Calculated properties

| compound | theory | E − E_initial [eV] |
|---|---|---|
| Si: the Si(001) surface with 1 Ge, 4 O and 1 H added, and 1 Si removed, structure 237750 | DFT-r2SCAN | -5.90 |